## TlAgPuBr₅ [C2/c, no. 15]
r2SCAN+U results
thallium electric field gradient (V_zz): 12.2 ×10²¹ V/m²
asymmetry parameter of the electric field gradient at Tl: 0.82
silver electric field gradient (V_zz): -2.82 ×10²¹ V/m²
asymmetry parameter of the electric field gradient at Ag: 0.70

## PtAlRhO6 [P-31c]
DFT (r2SCAN) results
aluminum electric field gradient (V_zz): 0.28 ×10²¹ V/m²
asymmetry parameter of the electric field gradient at Al: 0.00
magnitude of C_Q(Al): 0.977 MHz
max. NQR freq. (Al): 0.293 MHz
rhodium electric field gradient (V_zz): 9.26 ×10²¹ V/m²
asymmetry parameter of the electric field gradient at Rh: 0.00

## Hf₂WZn [P4/mmm, no. 123]
DFT (r2SCAN) results
hafnium electric field gradient (V_zz): 5.52 ×10²¹ V/m²
asymmetry parameter of the electric field gradient at Hf: 0.00
magnitude of C_Q(Hf): 450 MHz
max. NQR freq. (Hf): 96.4 MHz
tungsten electric field gradient (V_zz): 24.5 ×10²¹ V/m²
asymmetry parameter of the electric field gradient at W: 0.00

## ZrCrGe [Pnma]
DFT (r2SCAN) results
zirconium electric field gradient (V_zz): -0.81 ×10²¹ V/m²
asymmetry parameter of the electric field gradient at Zr: 0.94
magnitude of C_Q(Zr): 3.44 MHz
max. NQR freq. (Zr): 0.919 MHz
chromium electric field gradient (V_zz): -0.43 ×10²¹ V/m²
asymmetry parameter of the electric field gradient at Cr: 0.77

## WMoCo2P4 [P-6m2]
DFT (r2SCAN) results
cobalt electric field gradient (V_zz): -0.08 ×10²¹ V/m²
asymmetry parameter of the electric field gradient at Co: 0.00
magnitude of C_Q(Co): 0.831 MHz
max. NQR freq. (Co): 0.178 MHz

## MnRhZn₄ [Immm, no. 71]
DFT (r2SCAN) results
manganese electric field gradient (V_zz): -7.80 ×10²¹ V/m²
asymmetry parameter of the electric field gradient at Mn: 0.45
magnitude of C_Q(Mn): 62.2 MHz
max. NQR freq. (Mn): 18.0 MHz
rhodium electric field gradient (V_zz): -3.58 ×10²¹ V/m²
asymmetry parameter of the electric field gradient at Rh: 0.83

## ZnMnN [R3m, no. 160]
DFT (r2SCAN) results
zinc electric field gradient (V_zz): -10.1 ×10²¹ V/m²
asymmetry parameter of the electric field gradient at Zn: 0.08
magnitude of C_Q(Zn): 29.9 MHz
max. NQR freq. (Zn): 8.97 MHz
manganese electric field gradient (V_zz): -3.10 ×10²¹ V/m²
asymmetry parameter of the electric field gradient at Mn: 0.35

## C5H4INO [Pna21]
r2SCAN+rVV10 results
oxygen electric field gradient (V_zz): 14.5 ×10²¹ V/m²
asymmetry parameter of the electric field gradient at O: 0.41
magnitude of C_Q(O): 8.98 MHz
max. NQR freq. (O): 2.61 MHz
nitrogen electric field gradient (V_zz): -8.04 ×10²¹ V/m²
asymmetry parameter of the electric field gradient at N: 0.09